Calculated properties

rhombohedral NiAl (nickel monoaluminide) [R-3m], (10-10) face, 6.2 Å thick; LDA (VWN); calculated bandgap energy: 0.00 eV; vs experiment: bulk NiAl (CsCl structure, Pm-3m): band gap 0 eV (metallic, no gap)
trigonal CdHgS2 [P3m1], (11-20) face, 6.3 Å thick; HSE06@PBE; calculated bandgap energy: 2.43 eV
rutile rhodium dioxide, (001) face, 7.7 Å thick; PBE+rVV10L (remark: doubtful: it includes the strain energy of another functional's geometry); surface formation energy: 2.30 J m⁻²
monoclinic GeSi2O6 [C2], neutral germanium vacancy defect, 36-atom simulation cell; HSE06@PBE; calculated largest gap near E_F: 3.510 eV; calculated HOMO-LUMO gap: 1.030 eV; net magnetic moment of the simulation cell (spin only): 4 μB; largest local spin magnetic moment μ_spin: 0.536 μB